DFT results

hybrid DFT (HSE06) predicts that BaSr₃Cu₂Si₄O₁₄ [Cm] has a B_0 of 93 GPa.